Simulation summary

We ran r²SCAN on trigonal MgGa2Ge2O8 (P-3) and found that its conduction-band effective mass is 0.36 m_0.